DFT results

Q: What does PET-MAD-S 1.6 (machine-learned potential) give for Pd5Al3 (Cmmm, No. 65)?
A: The average volume per atom is 14.4 Å^3/atom.